Simulation summary

r2SCAN+rVV10 gives a surface Ti atom (bonded to 5 N, and to Cl of the adsorbate; level with the adsorbate-free surface's top heavy atom; one of 4 alike) beside the adsorbed product of the step TaCl5 → TaCl4* + Cl* on pristine TiN(100) (at a coverage of 0.86/nm²) (remark: the product may have lower forms) a d_min(Ti–N) of 2.07 Å, a longest Ti–N bond length of 2.19 Å and a substrate–adsorbate bond distance d(Ti–Cl) of 2.54 Å.